When Cu3Ni3Co in R3m is calculated with PBEsol, the enthalpy of formation is 0.03 eV/atom.

When HgZn3Mg6S2Te8 in Cm is calculated with PET-MAD-S 1.6+D3(BJ) (machine-learned potential), the enthalpy of formation is -0.85 eV/atom.

When an atomically thin sheet of Ge3S2I2 in C2/m (1 layer) is calculated with r²SCAN (remark: doubtful: it includes the strain energy of another functional's geometry), the enthalpy of formation is -0.26 eV/atom.

We ran WC on Ru2YGe2 in I4/mmm (remark: doubtful: it includes the strain energy of another functional's geometry) and found that its enthalpy of formation is -0.67 eV/atom.

When TaNb3B4 in Pm-3m is calculated with RPA@r2SCAN, the enthalpy of formation is -0.65 eV/atom.

When Al4Cu4S4Te3Se in Pm is calculated with HSE06, the enthalpy of formation is -0.69 eV/atom.

We ran PBEsol on Ba8Ir4AlGa3 in R3m and found that its enthalpy of formation is -0.38 eV/atom.

We ran HSE06 on SnCu3 in P63/mmc (remark: doubtful: it includes the strain energy of another functional's geometry) and found that its enthalpy of formation is -0.05 eV/atom. In the lab, SnCu3 (ε) shows a formation enthalpy of -33 kJ/mol (298 K).